Calculations on AgMgIn4Se8 [R3m] with r2SCAN+rVV10 yield a G-modulus of 9.9 GPa, a Young modulus of 28.1 GPa, a Poisson's ratio (μ) of 0.42, a calculated density of 5.67 g cm⁻³, an inverse volume compressibility of 61.5 GPa and a universal anisotropy index A^U of 0.95.
Calculations on CoAl2O4 [P3m1] with r2SCAN+U yield a G-modulus of 101 GPa, a Young modulus of 262 GPa, a Poisson's ratio (μ) of 0.29, a calculated density of 4.41 g cm⁻³, an inverse volume compressibility of 210 GPa and a universal anisotropy index A^U of 0.76. As measured, CoAl2O4 (Fd-3m) has a Young's modulus of 285 GPa (ceramic, 298 K, extrapolated to zero porosity) and a density of 4370 kg/m³ (291 K).
With DFT-r2SCAN, we obtain for CrZr2Se4 [C2/m] a G-modulus of 38.1 GPa, a Young modulus of 93.9 GPa, a Poisson's ratio (μ) of 0.23, a calculated density of 5.89 g cm⁻³, an inverse volume compressibility of 57.6 GPa and a universal anisotropy index A^U of 0.35.
With r2SCAN+rVV10, we obtain for C20H34N6NiO4 [P-1] a G-modulus of 8.2 GPa, a Young modulus of 21.1 GPa, a Poisson's ratio (μ) of 0.29, a calculated density of 1.53 g cm⁻³, an inverse volume compressibility of 14.3 GPa and a universal anisotropy index A^U of 4.1.
Calculations on NiRh3Pt4 [I4/mmm] with DFT-r2SCAN yield a G-modulus of 107 GPa, a Young modulus of 281 GPa, a Poisson's ratio (μ) of 0.31, a calculated density of 16.7 g cm⁻³, an inverse volume compressibility of 250 GPa and a universal anisotropy index A^U of 0.30.
With DFT-r2SCAN, we obtain for Ba3NiC4 [C2/m] a G-modulus of 17.5 GPa, a Young modulus of 46.4 GPa, a Poisson's ratio (μ) of 0.33, a calculated density of 5.11 g cm⁻³, an inverse volume compressibility of 42.8 GPa and a universal anisotropy index A^U of 6.2.
Calculations on Ag5F8 [C2/m] with DFT-r2SCAN yield a G-modulus of 9.8 GPa, a Young modulus of 26.8 GPa, a Poisson's ratio (μ) of 0.36, a calculated density of 5.73 g cm⁻³, an inverse volume compressibility of 26.4 GPa and a universal anisotropy index A^U of 6.7.
With DFT-r2SCAN, we obtain for Cr2CoIr5 [Amm2] a G-modulus of 152 GPa, a Young modulus of 379 GPa, a Poisson's ratio (μ) of 0.24, a calculated density of 17.4 g cm⁻³, an inverse volume compressibility of 247 GPa and a universal anisotropy index A^U of 0.22.